Computed values

crystal & symmetry & system & functional & magnetic moment [μB/atom] \\
\hline
(100)-oriented intermetallic CoPtCu2 surface & No. 119 & d_slab = 3.7 Å & DFT-r2SCAN & 0.63 \\
Mn2SnF6 & P-31m & (11-20) surface, 11.1 Å film & DFT-r2SCAN & 1.11 \\